{"compound": "Mg-doped SiGe (F-43m, 6.25% of Ge sites substituted, 1.5×10²¹ cm⁻³)", "system": "ordered alloy, periodic array of neutral dopants, at the undoped r2SCAN lattice, no spin-orbit coupling", "method": "DFT (r2SCAN)", "remark": "not checked against measurements", "root-mean-square matrix element for hole scattering by dopants, multiplied by the cell volume, at wavevector transfer 0.80 Å⁻¹ and 0.36 eV from the band edge [eV Å³]": 210}